When an O atom (bonded to 2 In, 1 Ga and 1 Zn; 3.86 Å from the defect) at an O vacancy (charge 0; the missing O was bonded to 3 In and 1 Zn; nearest metals Zn at 1.7 Å, In at 1.8 Å, In at 2.6 Å, In at 3.1 Å and In at 3.3 Å) in a-InGaZnO4 model prepared by cooling at 3 K/ps is calculated with HSE06 on r2SCAN geometries (remark: such values missed their lab check; a learned potential made the glass), the quadrupole coupling C_Q of ¹⁷O is 4.55 MHz.